formula  symmetry  theory  heat of formation [eV atom⁻¹]
Ba6BiB3S12  P2_1/c  revPBE+D3  -1.5
BaSm2CuO5  Pnma  HSE06+D3  -2.9
rhombohedral CsGeBr3  R3m  AM05  -1.1
Rb2TeI6  Fm-3m  B3LYP  -0.8
CsSbS2  P2_1/c  HSE06, corrected for spin-orbit coupling  -0.8
CeOs4P12  Im-3  GGA-PBE  -0.7
fergusonite LaNbO4  C2/c  r²SCAN+D4  -3.5
InAlP2  I-42d  RPBE  -0.4